First-principles data

CsPt4CdB2 [I-42m] by r2SCAN meta-GGA → energy of formation -0.31 eV/atom
La4CuSb4 [No. 137] by r2SCAN meta-GGA → theoretical band gap 0.00 eV
β-HfB2O5 by PBE0 → net moment 0.00 μB/atom
Zr2W3Re [P4332], (311) surface by r2SCAN meta-GGA → surface energy 3.15 J/m2